First-principles data

Cs4AuI2Cl (P-1) by DD-r2SCANH -> calculated band gap Eg 5.15 eV
Ge6SnSe8 (R-3) by B3LYP -> calculated minimum direct energy gap 1.350 eV
AlGa2N3 (F222) by PBEsol+D3(BJ) (remark: doubtful: it includes the strain energy of another functional's geometry) -> relative energy vs. C2221 ordering 2.873 meV atom⁻¹
WPtS4 (P-3m1) by MACE-MPA-0 (machine-learned potential) (remark: doubtful: it includes the strain energy of another functional's geometry) -> formation enthalpy -0.35 eV per atom
NiPdPtMn (P2/m) by r2SCAN -> formation enthalpy -0.29 eV per atom
Ti2N2S (Cmc2_1), +2% uniaxial strain along [001], other dimensions held by HSE06 -> calculated minimum direct energy gap 2.231 eV
In2Cu2NiAuTa2 (P-4m2) by r2SCAN+rVV10 -> atomic volume 15.7 Å³ per atom
Zn3Cd3SeTe5 (P3m1) by LDA -> electron band mass 0.07 m_0
Sc4BSb2 (I4/mmm), -3% biaxial strain in the (100) plane by r2SCAN -> average DOS within approximately ±0.2 eV of the Fermi level 0.612 states/eV per atom, average in-plane normal stress (+ tensile, − compressive) -6.986 GPa
C18H10Cl2O2S2 (P-1) by rVV10 -> directionally averaged hole effective mass (harmonic mean) 5.575 m_0
Ti4CaSrO10 (P1), -1% biaxial strain in the (100) plane by PET-MAD-S 1.6 (machine-learned potential) -> atomic volume 12.8 Å³ per atom
AgCuPd2La2Ca2 (Cm) by MS-B86bl -> average DOS within approximately ±0.2 eV of the Fermi level 0.671 states/eV per atom
SrTaH7 (P21/m), at 6 GPa by r2SCAN (remark: doubtful: two programs disagree under PBEsol) -> electron band mass 2.02 m_0
InScCS (P2/m), +1.5% uniaxial strain along [001] by LDA -> calculated band gap Eg 0.00 eV
TiCo2Si2 (I4/mmm) by r2SCAN -> average DOS within approximately ±0.2 eV of the Fermi level 0.486 states/eV per atom
Ag2BrI (P4/mmm) by LDA -> GH 15.01 GPa, VRH Young's modulus 41.54 GPa, single-crystal elastic constant C11 77.63 GPa, single-crystal elastic constant C12 55.80 GPa, single-crystal elastic constant C13 41.75 GPa, single-crystal elastic constant C33 100.7 GPa